First-principles data

| Compound | Symmetry | Functional | Result |
|---|---|---|---|
| Ti2SnO6 | I41/amd | r²SCAN+rVV10 | shear modulus 55 GPa; elastic modulus (E) 151 GPa |
| GeAs2Te4 | P4_2/m | r²SCAN+rVV10 | formation energy 0.02 eV/atom |